Calculated properties

We ran LAK on r2SCAN geometries on an O atom (bonded to 1 Ga and 2 Zn; 3.32 Å from the defect) at an O vacancy (charge +2; the missing O was bonded to 1 Ga and 3 Zn; nearest metals Ga at 2.1 Å, Zn at 2.2 Å, Zn at 2.3 Å, Zn at 2.4 Å and Zn at 3.7 Å) in a-Ga-Zn-O (cation ratio Ga:Zn = 1:1) (remark: such values missed their lab check; a learned potential made the glass) and found that its ¹⁷O quadrupole coupling constant (C_Q) is 2.99 MHz. When the reaction Ru(PhEt)(chd)(g) + 35/6 O3(g) → Ru(s) + C6H6(g) + 8 CO2(g) + 9/2 H2(g) + 3/2 H2O(g) (PhEt: ethylbenzene, chd: 1,3-cyclohexadiene) is calculated with RPBE//rev-vdW-DF2 (remark: this method missed its lab check, putting depositions too far uphill), the electronic energy of reaction is -43.67 eV, the Gibbs free energy change at 200 °C for gaseous reactants and products each at 1 bar is -49.40 eV, the Gibbs free energy change at 300 °C for gaseous reactants and products each at 1 bar is -50.47 eV and the Gibbs free energy change at 400 °C for gaseous reactants and products each at 1 bar is -51.54 eV. We ran PBEsol on a single Sb adatom on monolayer 1T-PtSe2 (unreacted with the surface) (remark: the same calculation in r2SCAN+rVV10 missed its lab check; the intact adatom is only metastable) and found that its adatom adsorption energy vs. free atom, sign chosen so that positive means bound is 0.91 eV. We ran ωB97M-V//ωB97X-D3(BJ) on the gas-phase reaction Hf(CH3O)(MeCp)2(CH3) + cyclo[NHSiH2NHSiH2] → Hf(NHSiH2NHSiH2(cyclo[C(CH3)CHCHCHCH]))(CH3O)(MeCp)(CH3) (second reactant: a molecular model of a silazane ring of two Si; surface modeled: silicon nitride) (remark: not checked against measurements; the new group bends back onto the metal, which a surface may not allow; a structure keeps a stray imaginary mode) and found that its ΔH of reaction at 298 K is 1.6 kJ/mol, its ΔG_rxn (100 °C, 1 bar) is 66.8 kJ/mol, its ΔG_rxn (200 °C, 1 bar) is 85.5 kJ/mol, its ΔG_rxn (300 °C, 1 bar) is 104.3 kJ/mol and its ΔG_rxn (400 °C, 1 bar) is 123.0 kJ/mol. When CH₃CH₂CH₂C* on Ir(100) is calculated with rev-vdW-DF2 (remark: this method missed its lab check), the energy of formation from CH₄(g) and H₂(g) is 1.70 eV. When Zn replacing Ga next to Fe replacing Ga (Zn_Ga–Fe_Ga) in β-gallium oxide (lowest formation energy configuration for each q) is calculated with DD-r2SCAN (remark: the supercell may bias an open shell's anisotropy; not checked against measurements), the strain derivative of the defect formation energy, dE_f/dε, for biaxial tension in the (001) plane, q = -1, EF at the VBM is -90 meV/% and the formation energy change per unit tensile strain under [100] uniaxial stress, q = -1, EF at the valence band maximum is -23 meV/%. When Be on Al's site next to Mg on Al's site in wurtzite AlN (space group P63mc) (charge -1, spin 1/2, about Cs symmetry, nucleus: Al with 4 N at 1.87 to 1.90 Å, 1.9 Å from the atom with the most spin, mean of 2 alike) is calculated with DD-PBE0 on HSE06 geometries, the aluminum-27 nuclear quadrupole coupling eQV_zz/h is 3.40 MHz and the net spin within the atom's Voronoi cell is -0.002 electrons. When Au replacing C (Au_C) in trigonal tantalum hemicarbide (Ta₂C) (space group P3̄m1, No. 164) is calculated with RPBE on r2SCAN geometries (remark: not checked against measurements), the solution energy of Au relative to bulk Au and diamond is 7.92 eV. When a free-standing (100) film of 6 cation layers cut from polar orthorhombic (Pca21) ZrO2 (polar axis c, 1×2 cell, bare, doped with 2 Lu for Zr and 1 O vacancy per 51 Å² cell, dopants in the second cation layer) is calculated with LDA on r2SCAN+rVV10 geometries (remark: not checked against measurements; the doped film is only metastable), the Lu solution energy with bixbyite Lu₂O₃ as source and monoclinic ZrO₂ as sink is 0.313 eV per Lu and the vacuum-level offset of the doped film minus that of the undoped film (dopant-side face relative to the opposite face) is -0.31 eV. When a Ge dangling bond (backed by three O) with As in place of the Ge near the interface of GeO2 on Ge(001) (at a depth of 3.6 Å in amorphous GeO₂ from interface 2) is calculated with HISS (remark: one site in one model; a nearby site is lower; a lower state of another sort isn't counted; not checked against measurements), the passivation reaction energy (negative if exothermic) exchanging atoms with grey As and Ge (Fermi level at mid-gap of Ge) is -0.56 eV. We ran a mean-field microkinetic model on RPBE//rev-vdW-DF2 (worse than guessing on published processes) on thermal ALD of Ni2Al3 on Al-terminated Ni2Al3(10-11) from Ni(iPr-amd)2, then AlH3(N(CH3)3) (doses: 10 Pa for 2 s then 100 Pa for 10 s, with 5 s purges, iPr-amd: N,N'-diisopropylacetamidinate) (remark: this model missed its lab check; the precursor already loosens a ligand as it lands; the model has no sink for the precursor's carbon, so any that stays limits growth; saturation is unsure, as dense layers rebuild the surface; no growth of Ni2Al3, with solid AlN favoured; that may be false, as this functional puts deposition too far uphill; the co-reactant alone keeps depositing its own metal) and found that its net per-cycle Al growth at 100 °C is 0.48 atoms/nm², its net per-cycle Ni growth at 100 °C is 0.00 atoms/nm², its net per-cycle Al growth at 300 °C is 0.98 atoms/nm² and its net per-cycle Ni growth at 300 °C is 0.00 atoms/nm². When the reaction O-TiF3* + H2O → O-TiF2(OH)* + HF (co-reactant's ligand exchange; following O-H* + TiF4 → O-TiF3* + HF; the grafted Ti is bonded to one O and one OH of the surface) on hydroxylated (001) surface of anatase TiO₂, bearing 4.7 terminal OH groups per square nanometre (periodic surface cell, 1.28 nm²) is calculated with transition-state theory on RPBE//r2SCAN+rVV10 (remark: r2SCAN+rVV10 missed its lab check on barriers), the log10 r (r in s⁻¹ per free site), from the gas phase at 1 Torr and 100 °C is -6.9, the log10 r (r in s⁻¹ per free site), from the gas phase at 1 Torr and 200 °C is -5.1, the log10 r (r in s⁻¹ per free site), from the gas phase at 1 Torr and 300 °C is -4.0 and the log10 r (r in s⁻¹ per free site), from the gas phase at 1 Torr and 400 °C is -3.2. When Y-doped Pbcn HfO₂ (6.25 cat.% Y) with compensating O vacancies on 1.56% of O sites (in-plane lattice fixed to the polar phase's (001) plane at -2% biaxial strain, most stable orientation of this phase, one Hf₃₀Y₂O₆₃ special quasirandom structure) is calculated with HSE06 on r2SCAN+rVV10 geometries (remark: not checked against measurements), the HOMO offset relative to the polar Pca2_1 film, with levels aligned at the anions is -0.33 eV and the ΔE_CBM vs polar Pca21 film (anion alignment) is -0.26 eV. When solid Y(phen)(acac)3 (molecular crystal, space group P21/c, 4 formula units per primitive cell, hypothetical packing copied from the Er analogue) is calculated with r2SCAN+rVV10//rev-vdW-DF2 (remark: the same calculation in rev-vdW-DF2 missed its lab check on differences between like compounds), the static sublimation energy without vibrational contributions is 202.5 kJ/mol and the estimated sublimation enthalpy ΔH_sub at 298 K (static ΔE_sub − 2RT) is 197.5 kJ/mol. When a vacancy of O in ZrSiO4 (space group I41/amd) (net spin 0 μB at charge +2 and 1 μB at charge +1) is calculated with HSE06 + one-dimensional multiphonon theory (remark: one charge is never the lowest (negative U); one vibration describes it poorly; other routes probably dominate; such values missed their lab check badly, and real capture can be far faster), the σp (direct multiphonon, 300 K, q = +1) is 9.4e-24 cm², the σp (direct multiphonon, 450 K, q = +1) is 6.5e-23 cm², the Cp (300 K, direct multiphonon capture, defect charge q = +1 before capture) is 5.6e-17 cm³/s and the activation energy of the hole capture cross section near 300 K for charge state +1 is 0.12 eV. We ran HSE06 on C replacing O next to C replacing Al (C_O–C_Al) in α-alumina (lowest formation energy configuration for each q) (remark: not checked against measurements) and found that its V_rel (q = -3, EF = VBM) is 15.3 Å³, its relaxation volume for q = -3, EF at the CBM is -9.3 Å³, its strain derivative of the defect formation energy, dE_f/dε, for biaxial tension in the (001) plane, q = -3, EF at the VBM is -676 meV/%, its lowest slope of formation energy vs. tensile strain among defect orientations, uniaxial stress along [100], charge -3, Fermi level at the valence band maximum is -296 meV/% and its max. dE_f/dε over orientations (uniaxial stress ∥ [100], tensile ε > 0, q = -3, EF = E_VBM) is -157 meV/%. We ran r2SCAN+rVV10 on Zn₀.₆₇Mg₀.₃₃O:Se (wurtzite, 4.17% of anion sites substituted) (zero stress, single Zn₃₂Mg₁₆O₄₆Se₂ SQS, monodomain state) (remark: not checked against measurements) and found that its stress-form piezoelectric constant (e33) is 1.50 C m⁻², its stress-form piezoelectric constant (e31) is -0.63 C m⁻², its stress-form piezoelectric constant (e15) is -0.47 C m⁻² and its piezoelectric modulus e31,f of a laterally clamped film is -1.46 C m⁻². When Pb on B's site in zinc-blende BP (space group F-43m) is calculated with DD-RSH-CAM (remark: this charge state isn't settled), the nearest-neighbour distance dNN of Pb (neighbour: P), charge +1 is 2.33 Å, the displacement of Pb from the lattice site in charge state +1 is 0.07 Å, the nearest-neighbour distance dNN of Pb (neighbour: P), charge 0 is 2.37 Å and the displacement of Pb from the lattice site in charge state 0 is 0.08 Å. When a Ga atom (bonded to 4 O; to 5 O without the defect; 2.03 Å from the defect) at an O vacancy (charge +2; the missing O was bonded to 2 In and 1 Ga; nearest metals Ga at 2.0 Å, In at 2.2 Å, In at 2.5 Å, Ga at 3.3 Å and Zn at 3.6 Å) in non-crystalline In–Ga–Zn oxide with [In]:[Ga]:[Zn] = 2:1:2 is calculated with HSE06 on r2SCAN geometries (remark: such values missed their lab check; a learned potential made the glass; includes a lasting rearrangement of the glass), the ⁷¹Ga quadrupole coupling C_Q (eQV_zz/h) is 19.5 MHz. When the etch step (*O)3Si(OH) + H2O(g) → (*O)2Si(OH)2 + *OH (H2O breaking the Si-O back bond) on amorphous SiO2 with 1.4 free OH per nm² (at the Si that starts bonded to O at 1.62, O at 1.63, O at 1.65 and O at 1.66 Å, whose 1.66 Å bond breaks, 1.45 nm² cell) is calculated with r2SCAN+rVV10 (remark: one patch of a glass that a learned potential made; one site of one small amorphous model; the surface is metastable, as it has a lower form), the HOMO level of the slab before the etch step (E_vac = 0) is -8.00 eV, the E_LUMO − E_vac of the slab before reaction is -2.21 eV and the outward supercell dipole with surface-bound products minus that of the starting surface is 0.01 e Å. When adsorbed N₂O → adsorbed N₂ + adsorbed O on Rh(111) bearing 2.5 Me-amd ligands per nm² (1.57 nm² cell, Me-amd: N,N'-dimethylacetamidinate) is calculated with harmonic transition-state theory on rev-vdW-DF2 (remark: this method missed its lab check on clean surfaces' barriers), the log10 of the forward rate coefficient in s⁻¹ at 200 °C is 12.4, the log10 of the forward rate coefficient in s⁻¹ at 300 °C is 12.5, the log10 of the forward rate coefficient in s⁻¹ at 400 °C is 12.5, the log10 of the reverse rate constant in s⁻¹ at 300 °C, per site at unit coverages is -8.4 and the log10 of the reactive sticking coefficient at 300 °C, neglecting site blocking by the layer is 0.0. When N₂H₄* → NH₂NH* + H* on Mo(110) precovered with 7.1 CO/nm² (cell cross-section 1.12 nm^2) is calculated with harmonic transition-state theory on RPBE//rev-vdW-DF2, the log10 of the forward rate coefficient in s⁻¹ at 200 °C is 6.5, the log10 of the forward rate coefficient in s⁻¹ at 300 °C is 7.7, the log10 of the forward rate coefficient in s⁻¹ at 400 °C is 8.6 and the log10 of the reverse rate constant in s⁻¹ at 300 °C, per site at unit coverages is 0.7. We ran HSE06 on r2SCAN+rVV10 geometries on gallium-doped zinc blende ZnO, 8.33% of cation sites, with vacancy compensation on 4.17% of cation sites (0 GPa, Zn₄₂Ga₄O₄₈ quasirandom supercell, single configuration) (remark: not checked against measurements) and found that its VBM position with the wurtzite VBM as zero, anion-aligned is 0.02 eV and its LUMO level relative to the wurtzite phase's LUMO, aligned at the anions is -0.11 eV. When an In atom (bonded to 5 O; 3.08 Å from the defect) at interstitial H (charge -1; as H on metal; nearest metals Zn at 1.8 Å, In at 1.9 Å, Ga at 2.9 Å, Zn at 2.9 Å and In at 3.1 Å) in non-crystalline In–Ga–Zn oxide with [In]:[Ga]:[Zn] = 1:4:1 is calculated with r2SCAN (remark: not checked against measurements; a learned potential made the glass; usually not the lowest form at this charge; without the cell's charged background, about 0.2 eV higher per unit of positive charge; with the core hole its sign may differ), the In 1s binding energy shift without final-state effects, relative to the In average in the defect-free film is 0.28 eV and the initial-state ΔBE(In 1s) vs. the same atom without the defect is -0.01 eV. When Ag replacing Si (Ag_Si) in 3C-silicon carbide (space group F4̄3m, No. 216) (3C polytype, charge -2, spin 1/2, about C3v symmetry, nucleus: C with 3 Si at 1.80 to 1.81 Å and 1 Ag at 2.15 Å, 3.51 Å from the atom with the most spin, mean of 3 alike) is calculated with PBEsol on HSE06 geometries (remark: a mean over unlike nuclei or directions), the isotropic ¹³C hyperfine coupling constant is 3.12 MHz, the ¹³C anisotropic hyperfine parameter b (A∥ = a + 2b) is 5.26 MHz and the net spin within the atom's Voronoi cell is 0.062 electrons. When an O atom (bonded to 1 Al at 1.74 Å and 2 Hf at 2.09 to 2.35 Å; 3.0 Å from the defect's centre; 0.2 Å into the amorphous HfO2 from the interface) at an O vacancy with added H (charge +1; 0.5 Å into the amorphous HfO2 from the interface) in a stack of non-crystalline HfO₂ layer over a non-crystalline Al₂O₃ underlayer is calculated with PBEsol ΔSCF on HSE06 geometries (remark: atoms' shifts narrowly missed their lab check; one small model of the interface; includes a wider rearrangement of the stack; atoms move off their sites), the O 1s XPS peak shift toward higher binding energy from the average position inside the amorphous HfO₂ before the defect is introduced is -0.11 eV, the O 1s ΔBE (initial-state part, ref. mean BE inside a-HfO₂ without the defect) is -0.42 eV and the core-hole relaxation contribution to the O 1s chemical shift vs. the defect-free a-HfO₂ interior average is 0.31 eV. When an interface-adjacent O vacancy for o-Hf₀.₅Zr₀.₅O₂(100) on a-Al₂O₃ (site in the amorphous Al₂O₃ film, 0.7 Å off interface 1, bonds to 2 aluminum and 1 hafnium) is calculated with HISS (remark: one site in one model; the same calculation in HSE06 missed its lab check), the CTL (+1/0) relative to the o-Hf₀.₅Zr₀.₅O₂ VBM is 5.52 eV. When a C atom (in C14H17Ru; bonded to 2 H and 2 C; one of 2 alike) of reacted Ru(EtCp)2 (split into C14H17Ru (on Ta) and H (on Ta)) on Ta(110) (clean surface) (adsorption density 0.81 nm⁻²) is calculated with RPBE ΔSCF on r2SCAN+rVV10 geometries (remark: its lab check passed, but had no case like this; other products may be lower; a charge-transfer final state, so the main line may lie higher), the C 1s BE (vs. EF, one-point calibration to experiment) is 285.26 eV. When an N vacancy decorated with 2 H atoms in the interfacial region of Si₃N₄ on the polar faces of Al₀.₂₅Ga₀.₇₅N (1.2 Å into a-Si₃N₄ from interface 1, where Si₃N₄ meets the metal-polar (0001) face of Al₀.₂₅Ga₀.₇₅N) is calculated with HSE06 (remark: one site in one model; this method missed its lab check), the A_iso(69Ga) of the atom with the highest spin population, q = 0 is 3509.0 MHz. When an In atom (neighbours O at 2.05, 2.10, 2.15, 2.17, 2.18 and 2.47 Å; nearest metal Ga at 3.20 Å; 3.32 Å from the defect) at interstitial H (charge +1; as a hydroxyl; nearest metals Ga at 2.4 Å, In at 2.6 Å, Ga at 2.7 Å, Ga at 2.7 Å and In at 3.2 Å) in non-crystalline In–Ga–Zn oxide with [In]:[Ga]:[Zn] = 3:2:1 is calculated with r2SCAN (remark: not checked against measurements; a learned potential made the glass; without the cell's charged background, about 0.2 eV higher per unit of positive charge; with the core hole its sign may differ), the In 1s binding energy shift without final-state effects, relative to the In average in the defect-free film is -0.37 eV and the initial-state ΔBE(In 1s) vs. the same atom without the defect is 0.45 eV. We ran ωB97X-D3(BJ) on the reactant complex of the gas-phase protolysis Al(CH3CH(CH3)O)(CH3)F + HF → Al(CH3CH(CH3)O)F2 + CH4 (singlet) and found that its d(Al–C) for the bond broken by the reaction is 1.93 Å, its Al-C Mayer bond order (bond broken by the reaction) is 1.12, its d(H–F) for the bond broken by the reaction is 0.96 Å, its H-F Mayer bond order (bond broken by the reaction) is 0.85, its Al–F distance (bond formed in the reaction) is 2.10 Å and its Al–F Mayer BO (bond made in the reaction) is 0.33. When interstitial Mo in stibnite Sb2S3 (space group Pnma) is calculated with r2SCAN+rVV10 (remark: this charge state isn't settled), the nearest-neighbour distance dNN of Mo (neighbour: S), charge -4 is 2.41 Å.